Relaxed structures from a DFT study of ScCp2Cl adsorbed on Al/Sc-terminated Al3Sc(111) precovered with 6.9 CH3 per nm²

They can include metastable forms and reference structures, such as a clean host or a free molecule. Learned potentials proposed many of the starting structures, and made any amorphous part.

A slab (Al84C24ClH52Sc29), relaxed in rev-vdW-DF2 with the first 56 atoms held:
190
Lattice="15.3199 0 0 -7.66 13.2674 0 0 0 27.5" pbc="T T F"
Sc 0 0 6
Al 7.66 0 6
Al 2.736 0.948 6
Al 10.396 0.948 6
Sc 5.471 1.895 6
Al 13.131 1.895 6
Al 0.547 2.843 6
Al 8.207 2.843 6
Al 3.283 3.791 6
Sc 10.943 3.791 6
Al -1.641 4.738 6
Al 6.019 4.738 6
Sc 1.094 5.686 6
Al 8.754 5.686 6
Al -3.83 6.634 6
Al 3.83 6.634 6
Al -1.094 7.581 6
Sc 6.566 7.581 6
Al 1.641 8.529 6
Al 9.301 8.529 6
Sc -3.283 9.477 6
Al 4.377 9.477 6
Al -0.547 10.424 6
Al 7.113 10.424 6
Al -5.471 11.372 6
Sc 2.189 11.372 6
Al -2.736 12.32 6
Al 4.924 12.32 6
Al 6.019 0.316 8.364
Al 13.678 0.316 8.364
Al 1.094 1.264 8.364
Sc 8.754 1.264 8.364
Al 3.83 2.211 8.364
Al 11.49 2.211 8.364
Sc -1.094 3.159 8.364
Al 6.566 3.159 8.364
Al 1.641 4.107 8.364
Al 9.301 4.107 8.364
Sc 4.377 5.054 8.364
Al 12.037 5.054 8.364
Al -0.547 6.002 8.364
Al 7.113 6.002 8.364
Al 2.189 6.95 8.364
Sc 9.848 6.95 8.364
Al -2.736 7.897 8.364
Al 4.924 7.897 8.364
Sc 0 8.845 8.364
Al 7.66 8.845 8.364
Al -4.924 9.793 8.364
Al 2.736 9.793 8.364
Al -2.189 10.74 8.364
Sc 5.471 10.74 8.364
Al 0.547 11.688 8.364
Al 8.207 11.688 8.364
Sc -4.377 12.636 8.364
Al 3.283 12.636 8.364
Sc 12.04 0.595 10.748
Al 7.049 1.549 10.689
Al 12.521 3.445 10.695
Al 2.671 5.34 10.691
Sc -2.19 6.281 10.744
Al 8.141 7.235 10.691
Sc 3.282 8.173 10.749
Al -1.709 9.133 10.689
Al 3.764 11.027 10.69
Sc -1.093 11.965 10.749
Al -6.081 12.92 10.688
Al 4.352 0.617 10.77
Al -0.553 1.596 10.763
Sc 2.187 2.487 10.755
Al 9.826 2.514 10.778
Al 4.918 3.493 10.771
Al -0.026 4.41 10.773
Sc 7.66 4.381 10.751
Al 10.389 5.386 10.776
Al 5.446 6.304 10.776
Al 0.54 7.284 10.772
Al -4.404 8.2 10.775
Al 6.011 9.176 10.773
Al 1.069 10.096 10.775
Sc 8.754 10.069 10.752
Al -3.837 11.073 10.774
Al 6.537 11.986 10.767
Al 1.637 12.97 10.774
Al 7.578 0.166 12.986
Al 13.063 2.059 12.994
Al 3.198 3.961 12.986
Al 8.666 5.851 12.986
Al -1.184 7.749 12.98
Al 4.29 9.643 12.985
Al -5.561 11.538 12.993
Sc 15.284 0.044 13.145
Al 2.843 0.874 13.115
Al 8.317 2.773 13.127
Al -1.542 4.672 13.114
Al 3.936 6.566 13.127
Al 9.407 8.457 13.126
Al -0.44 10.356 13.123
Al -2.664 12.255 13.145
Al 5.026 12.252 13.107
Al 10.476 0.89 13.157
Sc 5.441 1.944 13.16
Al 0.624 2.794 13.172
Sc 10.91 3.84 13.181
Al 6.089 4.68 13.157
Sc 1.059 5.743 13.164
Al -3.762 6.571 13.15
Sc 6.531 7.633 13.176
Al 1.712 8.473 13.154
Sc -3.318 9.526 13.172
Al 7.184 10.362 13.153
Sc 2.156 11.426 13.174
C 3.784 1.31 14.976
C 9.21 3.219 14.998
C 5.946 3.775 15.044
C -0.675 5.155 14.967
C 11.41 5.647 15.032
C 4.825 7.018 14.998
C 1.566 7.561 15.036
C -5.02 8.909 14.996
C 7.038 9.463 15.043
C 0.448 10.81 14.995
C -2.813 11.351 15.036
C 5.933 12.707 14.962
C 2.681 13.239 15.039
C 0.541 1.913 15.087
H 4.837 1.059 15.232
H 0.382 4.944 15.234
H 6.989 12.454 15.208
H 0.572 0.822 15.267
H 6.169 2.713 15.282
H 10.263 3.004 15.28
H 11.68 4.601 15.29
H 1.8 6.502 15.28
H 5.88 6.799 15.271
H 7.272 8.404 15.287
H -3.963 8.696 15.267
H -2.568 10.295 15.281
H 1.504 10.597 15.268
H 2.923 12.18 15.276
H 13.349 0.398 15.447
H -0.945 6.125 15.414
H 9.395 0.211 15.547
H 3.221 0.532 15.518
H 1.471 2.323 15.517
H 3.546 2.273 15.451
H 8.658 2.424 15.529
H 5.002 4.032 15.549
H 8.927 4.173 15.469
H -1.216 4.38 15.541
H 10.456 5.872 15.533
H -3.128 6.229 15.547
H 4.274 6.231 15.54
H 0.619 7.808 15.541
H 4.551 7.978 15.463
H 9.756 8.111 15.531
H 6.089 9.709 15.544
H -5.303 9.862 15.47
H -0.098 10.016 15.533
H -3.761 11.589 15.542
H 0.167 11.767 15.461
H 5.379 11.923 15.508
H 11.14 0.528 15.557
H -0.348 2.322 15.591
H 6.753 4.319 15.561
H 2.368 8.111 15.555
H 7.837 10.016 15.563
H -2.015 11.912 15.55
H 2.315 4.209 16.223
H -6.135 12.54 16.453
C 2.121 4.016 17.28
C -6.354 12.861 17.473
H 0.182 5.072 17.645
H 6.739 12.645 17.605
Cl 13.745 2.511 17.883
H 3.887 2.77 17.877
Sc 0.789 2.001 17.996
C 1.018 4.494 18.027
C 2.954 3.26 18.149
C 7.686 12.884 18.081
H 3.334 0.109 18.27
C 2.261 0.025 18.429
C 0.189 0.055 19.418
C 2.369 3.29 19.439
C 1.168 4.038 19.361
C 1.567 0.302 19.636
H 14.708 0.201 20.139
H 0.472 4.223 20.177
H 2.777 2.827 20.332
H 2.013 0.626 20.572

A slab (Al84C24ClH52Sc29), relaxed in rev-vdW-DF2 with the first 56 atoms held:
190
Lattice="15.3199 0 0 -7.66 13.2674 0 0 0 27.5" pbc="T T F"
Sc 0 0 6
Al 7.66 0 6
Al 2.736 0.948 6
Al 10.396 0.948 6
Sc 5.471 1.895 6
Al 13.131 1.895 6
Al 0.547 2.843 6
Al 8.207 2.843 6
Al 3.283 3.791 6
Sc 10.943 3.791 6
Al -1.641 4.738 6
Al 6.019 4.738 6
Sc 1.094 5.686 6
Al 8.754 5.686 6
Al -3.83 6.634 6
Al 3.83 6.634 6
Al -1.094 7.581 6
Sc 6.566 7.581 6
Al 1.641 8.529 6
Al 9.301 8.529 6
Sc -3.283 9.477 6
Al 4.377 9.477 6
Al -0.547 10.424 6
Al 7.113 10.424 6
Al -5.471 11.372 6
Sc 2.189 11.372 6
Al -2.736 12.32 6
Al 4.924 12.32 6
Al 6.019 0.316 8.364
Al 13.678 0.316 8.364
Al 1.094 1.264 8.364
Sc 8.754 1.264 8.364
Al 3.83 2.211 8.364
Al 11.49 2.211 8.364
Sc -1.094 3.159 8.364
Al 6.566 3.159 8.364
Al 1.641 4.107 8.364
Al 9.301 4.107 8.364
Sc 4.377 5.054 8.364
Al 12.037 5.054 8.364
Al -0.547 6.002 8.364
Al 7.113 6.002 8.364
Al 2.189 6.95 8.364
Sc 9.848 6.95 8.364
Al -2.736 7.897 8.364
Al 4.924 7.897 8.364
Sc 0 8.845 8.364
Al 7.66 8.845 8.364
Al -4.924 9.793 8.364
Al 2.736 9.793 8.364
Al -2.189 10.74 8.364
Sc 5.471 10.74 8.364
Al 0.547 11.688 8.364
Al 8.207 11.688 8.364
Sc -4.377 12.636 8.364
Al 3.283 12.636 8.364
Al 7.046 1.553 10.689
Al 12.518 3.443 10.691
Al 2.672 5.339 10.689
Al 8.143 7.235 10.69
Sc 3.281 8.175 10.749
Al -1.705 9.131 10.692
Al 3.763 11.027 10.691
Sc -1.094 11.968 10.744
Al -6.084 12.921 10.692
Al 4.351 0.619 10.775
Sc 12.037 0.59 10.75
Al -0.554 1.594 10.773
Sc 2.188 2.488 10.751
Al 9.824 2.513 10.776
Al 4.917 3.494 10.775
Al -0.027 4.406 10.769
Sc 7.662 4.383 10.75
Al 10.391 5.388 10.774
Sc -2.187 6.278 10.751
Al 5.447 6.305 10.768
Al 0.54 7.283 10.767
Al -4.401 8.199 10.776
Al 6.012 9.179 10.771
Al 1.071 10.098 10.768
Sc 8.755 10.068 10.75
Al -3.836 11.073 10.774
Al 6.54 11.99 10.776
Al 1.635 12.97 10.776
Al 7.572 0.17 12.981
Al 13.044 2.057 12.987
Al 3.193 3.956 12.993
Al 8.672 5.853 12.986
Al -1.172 7.748 12.99
Al 4.292 9.642 12.983
Al -5.557 11.536 12.987
Al 2.843 0.877 13.125
Al 8.315 2.775 13.125
Al -1.535 4.663 13.115
Al 3.934 6.566 13.1
Al 9.411 8.46 13.126
Al -0.437 10.358 13.099
Al 5.031 12.248 13.129
Sc 15.286 0.049 13.175
Al 10.467 0.886 13.156
Sc 5.438 1.949 13.172
Al 0.618 2.779 13.152
Sc 10.912 3.842 13.173
Al 6.091 4.68 13.15
Sc 1.058 5.73 13.15
Al -3.754 6.576 13.16
Sc 6.533 7.633 13.163
Al 1.71 8.473 13.167
Sc -3.314 9.529 13.173
Al 7.182 10.364 13.156
Sc 2.154 11.422 13.179
Al -2.663 12.262 13.151
C 3.734 1.331 14.996
C 0.475 1.877 15.044
C 9.207 3.226 14.995
C 5.944 3.774 15.038
C -0.629 5.105 14.985
C 11.431 5.665 15.047
C 4.842 7.021 14.958
C -5.02 8.91 14.998
C 7.035 9.45 15.038
C 0.451 10.851 14.952
C -2.808 11.35 15.035
C 5.924 12.697 14.997
C 2.664 13.237 15.038
C 1.597 7.55 15.078
H 0.429 4.883 15.246
H 5.897 6.804 15.237
H 0.708 0.819 15.288
H 4.79 1.114 15.268
H 6.18 2.716 15.281
H 10.264 3.01 15.266
H 11.667 4.606 15.285
H 1.801 6.479 15.266
H 7.285 8.394 15.275
H -3.964 8.695 15.273
H -2.577 10.291 15.28
H 1.48 10.603 15.29
H 2.896 12.182 15.298
H 6.979 12.476 15.269
H -0.9 6.065 15.447
H 4.551 7.965 15.447
H 0.174 11.812 15.414
H 9.38 0.223 15.544
H 13.311 0.389 15.463
H 3.186 0.538 15.533
H 11.126 0.527 15.547
H -0.473 2.125 15.546
H 3.456 2.287 15.466
H 8.66 2.433 15.533
H 4.999 4.02 15.545
H 8.929 4.183 15.463
H -1.178 4.317 15.528
H 4.3 6.21 15.47
H 0.633 7.832 15.533
H 9.752 8.117 15.535
H 6.087 9.684 15.545
H -5.299 9.866 15.467
H -0.141 10.077 15.465
H -3.753 11.599 15.541
H 5.371 11.91 15.538
H 1.277 2.431 15.558
H 6.747 4.327 15.552
H 10.486 5.912 15.555
H -3.086 6.219 15.561
H 2.421 8.1 15.56
H 7.831 10.011 15.554
H -2.005 11.901 15.552
H -1.319 8.314 16.288
H 2.527 5.019 16.75
C -1.044 8.272 17.344
H 4.316 6.859 17.627
C 2.525 5.512 17.722
Cl 2.668 9.633 17.746
H -0.344 10.353 17.775
H -1.496 6.14 17.878
Sc 1.298 7.671 18.075
C -0.566 9.349 18.126
C 3.48 6.452 18.188
C -1.148 7.126 18.18
H 0.726 4.62 18.71
C 1.581 5.29 18.756
C -0.374 8.873 19.449
C 3.13 6.808 19.511
C -0.755 7.508 19.485
C 1.96 6.092 19.866
H 3.654 7.531 20.132
H 0.002 9.459 20.286
H -0.745 6.864 20.359
H 1.457 6.135 20.827

A slab (Al84C24ClH52Sc29), relaxed in rev-vdW-DF2 with the first 56 atoms held:
190
Lattice="15.3199 0 0 -7.66 13.2674 0 0 0 27.5" pbc="T T F"
Sc 0 0 6
Al 7.66 0 6
Al 2.736 0.948 6
Al 10.396 0.948 6
Sc 5.471 1.895 6
Al 13.131 1.895 6
Al 0.547 2.843 6
Al 8.207 2.843 6
Al 3.283 3.791 6
Sc 10.943 3.791 6
Al -1.641 4.738 6
Al 6.019 4.738 6
Sc 1.094 5.686 6
Al 8.754 5.686 6
Al -3.83 6.634 6
Al 3.83 6.634 6
Al -1.094 7.581 6
Sc 6.566 7.581 6
Al 1.641 8.529 6
Al 9.301 8.529 6
Sc -3.283 9.477 6
Al 4.377 9.477 6
Al -0.547 10.424 6
Al 7.113 10.424 6
Al -5.471 11.372 6
Sc 2.189 11.372 6
Al -2.736 12.32 6
Al 4.924 12.32 6
Al 6.019 0.316 8.364
Al 13.678 0.316 8.364
Al 1.094 1.264 8.364
Sc 8.754 1.264 8.364
Al 3.83 2.211 8.364
Al 11.49 2.211 8.364
Sc -1.094 3.159 8.364
Al 6.566 3.159 8.364
Al 1.641 4.107 8.364
Al 9.301 4.107 8.364
Sc 4.377 5.054 8.364
Al 12.037 5.054 8.364
Al -0.547 6.002 8.364
Al 7.113 6.002 8.364
Al 2.189 6.95 8.364
Sc 9.848 6.95 8.364
Al -2.736 7.897 8.364
Al 4.924 7.897 8.364
Sc 0 8.845 8.364
Al 7.66 8.845 8.364
Al -4.924 9.793 8.364
Al 2.736 9.793 8.364
Al -2.189 10.74 8.364
Sc 5.471 10.74 8.364
Al 0.547 11.688 8.364
Al 8.207 11.688 8.364
Sc -4.377 12.636 8.364
Al 3.283 12.636 8.364
Al 7.082 1.577 10.72
Sc 2.187 2.48 10.743
Al 9.829 2.545 10.701
Al 12.551 3.443 10.669
Al 2.675 5.34 10.698
Sc -2.184 6.269 10.746
Al -1.699 9.134 10.679
Sc 8.748 10.08 10.738
Al 3.767 11.036 10.705
Sc -1.088 11.975 10.737
Al -6.092 12.924 10.682
Al 4.361 0.622 10.761
Sc 12.016 0.607 10.783
Al -0.559 1.594 10.766
Al 4.911 3.486 10.762
Al -0.015 4.409 10.767
Sc 7.65 4.421 10.763
Al 10.403 5.4 10.761
Al 5.451 6.328 10.777
Al 8.167 7.235 10.771
Al 0.54 7.282 10.769
Al -4.379 8.223 10.752
Sc 3.281 8.178 10.755
Al 6.018 9.157 10.813
Al 1.075 10.101 10.767
Al -3.829 11.082 10.76
Al 6.522 11.99 10.783
Al 1.629 13.002 10.784
Al 7.589 0.164 12.994
Al 13.053 2.064 12.992
Al 3.189 3.941 12.988
Al -1.188 7.744 12.973
Al 4.299 9.63 13.013
Al -5.561 11.531 12.96
Al 2.83 0.864 13.116
Sc 5.418 1.904 13.146
Al 0.617 2.775 13.14
Al 8.353 2.788 13.052
Sc 10.979 3.867 13.068
Al 5.966 4.616 13.113
Al -1.518 4.662 13.125
Al -3.748 6.604 13.137
Al 1.695 8.468 13.127
Al 9.452 8.512 13.059
Al -0.428 10.352 13.086
Al -2.658 12.265 13.138
Al 5.007 12.266 13.135
Sc 15.277 0.047 13.162
Sc 1.056 5.734 13.171
Al 8.694 5.713 13.159
Al 3.935 6.56 13.161
Sc -3.285 9.549 13.151
Al 7.164 10.35 13.159
Sc 2.161 11.441 13.165
Al 10.417 1.001 13.307
Sc 6.588 7.56 13.261
C -5.004 9.019 14.938
C 3.699 1.291 14.996
C 0.467 1.856 15.024
C 5.98 3.624 14.977
C -0.6 5.085 14.996
C 11.412 5.618 14.974
C 1.426 7.582 15.02
C 0.48 10.794 14.957
C -2.769 11.349 15.022
C 5.913 12.725 14.993
C 8.065 6.147 15.113
C 4.622 7.113 15.053
C 7.042 9.561 15.084
C 10.281 0.086 15.205
H 6.095 2.539 15.187
H 11.206 4.547 15.207
H -3.954 8.781 15.219
H 1.542 10.585 15.224
H 0.723 0.803 15.27
H 4.744 1.039 15.273
H 0.457 4.872 15.267
H 1.785 6.576 15.317
H -2.52 10.292 15.26
H 6.966 12.516 15.281
H 5.644 7.365 15.378
H 0.421 7.725 15.44
H 4.018 7.954 15.422
H 7.265 8.523 15.386
H -5.262 9.995 15.379
H 0.198 11.751 15.415
H 13.284 0.415 15.453
H 3.121 0.514 15.524
H -0.483 2.089 15.529
H 3.451 2.256 15.465
H 1.259 2.427 15.536
H 6.887 4.024 15.451
H -1.148 4.274 15.505
H 8.472 5.207 15.528
H -2.958 5.829 15.486
H -0.888 6.026 15.489
H 7.027 6.16 15.473
H 10.634 6.154 15.536
H 9.762 8.267 15.518
H -0.062 10.002 15.5
H -3.709 11.588 15.541
H -1.968 11.909 15.531
H 5.361 11.928 15.52
H 2.789 12.289 15.455
H 9.294 0.412 15.579
H 5.11 3.959 15.567
H 4.363 6.219 15.647
H 8.607 6.948 15.63
H 2.098 8.258 15.573
H 6.083 9.831 15.552
H 7.835 10.143 15.582
H 11.097 0.651 15.682
H 7.085 0.44 16.209
Cl 9.654 3.157 16.787
C 7.312 0.471 17.276
H 12.629 1.818 17.348
H 4.506 12.431 17.602
H 0.325 11.644 17.737
H 6.88 2.599 17.78
Sc 9.629 1.062 17.979
C 7.191 1.61 18.103
C 0.133 12.66 18.075
C 12.102 1.329 18.165
C 4.183 13.207 18.292
C 11.523 1.984 19.28
C 7.611 1.25 19.409
C 0.297 13.141 19.394
H 11.525 3.057 19.456
C 3.44 13.003 19.479
H 3.093 12.045 19.855
C 10.898 1.003 20.09
H 0.644 12.562 20.245
H 7.64 1.909 20.274
H 10.367 1.186 21.021
